Crystal	Symmetry	System	Theory	Remark	Result	measured
rhombohedral CaTl$_{2}$Se$_{2}$O$_{8}$	#166	-	HSE06	-	mass density 5.603 g/cc; avg. NN distance r$_{NN}$ 1.835 Å; a 5.733 Å; c lattice constant 22.95 Å; mean Ca-site bond distance (CN = 6) 2.487 Å	-
hexagonal Y$_{3}$AuIn$_{5}$	#189	-	PBEsol	-	mass density 8.046 g/cc; avg. NN distance r$_{NN}$ 2.921 Å; a 7.481 Å; c lattice constant 4.419 Å; mean Au-site bond distance (CN = 9) 2.922 Å	-
monoclinic Sc$_{2}$CoSnGe	#12	-	r2SCAN	-	mass density 6.108 g/cc; avg. NN distance r$_{NN}$ 2.551 Å; a 10.01 Å; unit-cell parameter b 4.092 Å; c lattice constant 9.936 Å; angle between the a and c axes of the conventional cell 114.7 deg	-
monoclinic NiSi	#14	-	r2SCAN	-	mass density 6.100 g/cc; avg. NN distance r$_{NN}$ 2.278 Å; a 4.237 Å; unit-cell parameter b 4.262 Å; c lattice constant 5.704 Å; angle between the a and c axes of the conventional cell 113.5 deg	NiSi (orthorhombic, Pnma): density 5.97 g/cm³ (calculated from X-ray lattice constants)
cubic Ni$_{2}$CoSn	#216	-	r2SCAN	-	mass density 9.460 g/cc; avg. NN distance r$_{NN}$ 2.562 Å; a 5.917 Å; mean Ni-site bond distance (CN = 8) 2.562 Å	-
tetragonal Co$_{4}$Au$_{5}$	#139	-	PBEsol	-	mass density 15.67 g/cc; avg. NN distance r$_{NN}$ 2.536 Å; a 8.660 Å; c lattice constant 3.449 Å; mean Co-site bond distance (CN = 12) 2.728 Å	-
rhombohedral Sr$_{3}$N$_{2}$	#167	-	PBEsol	-	mass density 4.374 g/cc; avg. NN distance r$_{NN}$ 2.570 Å; a 6.578 Å; c lattice constant 17.68 Å; mean Sr-site bond distance (CN = 4) 2.627 Å	-
MoMnIrGe	F-43m	+2% uniaxial strain along [001]	PBEsol	doubtful	mass density 12.56 g/cc; avg. NN distance r$_{NN}$ 2.614 Å; shortest bond length from Ir to its first coordination sphere 2.614 Å; longest Ir bond length in the first coordination shell 2.614 Å; avg. transverse strain ε$_{T}$ -0.712 %	-
Co2Ir3Al4	Pmmm	-	PBEsol	-	mass density 9.147 g/cc; avg. NN distance r$_{NN}$ 2.485 Å; a 4.192 Å; unit-cell parameter b 4.204 Å; c lattice constant 8.266 Å; mean Ir-site bond distance (CN = 10) 2.560 Å	-
hexagonal HfNiGe	#189	-	r2SCAN	-	mass density 11.35 g/cc; avg. NN distance r$_{NN}$ 2.539 Å; a 6.428 Å; c lattice constant 3.801 Å; shortest interatomic distance involving Ni 2.455 Å	-
trigonal NbVS$_{2}$Se$_{2}$	#164	-	rVV10	-	mass density 4.981 g/cc; avg. NN distance r$_{NN}$ 2.513 Å; a 3.410 Å; c lattice constant 12.11 Å; mean Nb-site bond distance (CN = 6) 2.506 Å	-
MgZnO2	Pmn21	-	r2SCAN	-	mass density 4.273 g/cc; avg. NN distance r$_{NN}$ 1.966 Å	-
orthorhombic Au$_{2}$Cu$_{3}$	#43	-	r2SCAN	-	mass density 13.76 g/cc; avg. NN distance r$_{NN}$ 2.550 Å; a 8.982 Å; unit-cell parameter b 12.89 Å; c lattice constant 4.873 Å; shortest interatomic distance involving Au 2.604 Å	-
Mg2Sc2Au	I4/mmm	-	PBEsol	-	mass density 5.244 g/cc; avg. NN distance r$_{NN}$ 2.944 Å; a 3.385 Å; c lattice constant 18.54 Å; mean Au-site bond distance (CN = 8) 2.884 Å	-
trigonal HfTa$_{6}$Nb$_{2}$	#164	-	r2SCAN	-	mass density 14.49 g/cc; avg. NN distance r$_{NN}$ 2.841 Å; a 4.696 Å; c lattice constant 8.702 Å; mean Hf-site bond distance (CN = 8) 2.925 Å	-
hexagonal GeS$_{2}$	#194	-	r2SCAN+D3(BJ)	-	mass density 4.071 g/cc; avg. NN distance r$_{NN}$ 2.467 Å; a 3.380 Å; shortest interatomic distance involving Ge 2.467 Å	GeS2 (phase not stated): density 3.01 g/cm³
orthorhombic CsInHgSe$_{2}$	#67	-	r2SCAN	-	mass density 5.559 g/cc; avg. NN distance r$_{NN}$ 2.969 Å; a 6.058 Å; unit-cell parameter b 15.45 Å; c lattice constant 7.738 Å; mean Hg-site bond distance (CN = 4) 2.735 Å	-
CaCu3InS4	Ama2	-	r2SCAN	-	mass density 4.469 g/cc; avg. NN distance r$_{NN}$ 2.384 Å; a 10.29 Å; unit-cell parameter b 10.39 Å; c lattice constant 6.585 Å; mean Ca-site bond distance (CN = 16) 3.366 Å	-
orthorhombic Y$_{2}$S$_{3}$	#70	-	r2SCAN	-	mass density 3.496 g/cc; avg. NN distance r$_{NN}$ 2.722 Å; a 7.955 Å; unit-cell parameter b 11.10 Å; c lattice constant 23.59 Å; mean Y-site bond distance (CN = 6) 2.745 Å	Y2S3 (δ, P21/m): density 3.87 g/cm³
tetragonal LuAgSe$_{2}$	#113	-	PBEsol	-	mass density 8.123 g/cc; avg. NN distance r$_{NN}$ 2.689 Å; a 6.548 Å; c lattice constant 4.203 Å; mean Lu-site bond distance (CN = 6) 2.807 Å	LuAgSe2 (orthorhombic, AgErSe2 type, P212121): density 7.64 g/cm³ (X-ray density)
tetragonal Al$_{4}$NPAs$_{2}$	#115	-	r2SCAN	-	mass density 3.423 g/cc; avg. NN distance r$_{NN}$ 2.247 Å; a 3.762 Å; c lattice constant 10.38 Å; d$_{avg}$ (Al site to first-shell neighbours) 2.264 Å	-
hexagonal Fe$_{2}$BC	#187	-	PBEsol	-	mass density 7.145 g/cc; avg. NN distance r$_{NN}$ 1.978 Å; a 2.663 Å; c lattice constant 20.36 Å; mean Fe-site bond distance (CN = 6) 1.996 Å	-
Ti3NbCoAl5	P4mm	-	r2SCAN	-	mass density 4.706 g/cc; avg. NN distance r$_{NN}$ 2.700 Å; a 2.811 Å; c lattice constant 19.21 Å; mean Nb-site bond distance (CN = 12) 2.868 Å	-
TaMoIr6	P-6m2	-	r2SCAN	-	mass density 20.24 g/cc; avg. NN distance r$_{NN}$ 2.721 Å; a 5.534 Å; c lattice constant 4.425 Å; mean Mo-site bond distance (CN = 12) 2.746 Å	-